compound; symmetry; system; theory; result
HfIr; Pmma; -; r2SCAN; lowest zone-center optical phonon frequency (negative if imaginary) 53.17 cm⁻¹
HfZrO4; Pmn21; -; AM05; computed E_gap 3.07 eV
Cd3ZnS2Te2; P3m1; under 4.5 GPa; r2SCAN; lowest zone-center optical phonon frequency (negative if imaginary) 15.68 cm⁻¹
ScSeO; Cmce; -; HSE06; ΔEf -2.46 eV atom⁻¹